Calculations on Hf substituting for Ti (3-fold site) in Ti8SiC3 (R-3m) (1 in 16) with r2SCAN meta-GGA yield a substitution energy of -0.4 eV. With BEEF-vdW, we obtain for Au5Cu4Ge (P4/mmm) (remark: doubtful: it includes the strain energy of another functional's geometry) a formation energy of 0.0 eV per atom. With r2SCAN meta-GGA, we obtain for Mn replacing Ti (MnTi) (16-fold site) in eta-Ti4Ni2O (sublattice concentration 1/16) a density of states within about 0.4 eV of the Fermi level of 0.753 states/eV per atom, a spin polarisation near the Fermi level of 13.33 %, a net spin moment of the cell of 12.8 μB and a largest spin moment on one atom of 3.819 μB. With HSE06 hybrid DFT, we obtain for LaRhNP (100) (P4/nmm) (d_slab = 5.8 Å) (remark: doubtful: it includes the strain energy of another functional's geometry) a surface energy of 1.5 J/m².